Calculated properties

We ran ωB97M-V/C-PCM//B3LYP-D4 on the aqueous cleavage of the Si-O bond of Si(CH2Cl)(CH3)2-OSiH3 (a cluster model of a silylated oxide or low-k film) by water (3 further explicit waters, in pure water, associative path) (remark: this method missed its lab check; the change with temperature is unreliable) and found that its log10 of the per-bond transition state theory rate in s⁻¹ at 80 °C in pure H2O is -9.7 and its log10 of the per-bond transition state theory rate in s⁻¹ at 160 °C in pure H2O is -7.3.
When the etch step (*Ge)2(*GeH)Ge• + CH2F2(g) → (*Ge)2(*GeH)GeF + CH2F(g) (the dangling bond taking F from CH2F2) on (2×1) Ge(100) with one hydrogen atom chemisorbed on each atom of the surface dimers (1.28 nm² cell) is calculated with HSE06-D3(BJ)//r2SCAN+rVV10 (remark: this method missed its lab check on barriers; semilocal DFT tends to lower or remove radicals' barriers), the E$_{a}$ (from the adsorbed state) is 1.48 eV, the barrier height relative to the separated reactants is 1.28 eV, the activation energy of the reverse reaction starting from the adsorbed products is 1.05 eV and the largest forward energy span between any two states of the reaction profile, including desorption is 1.48 eV.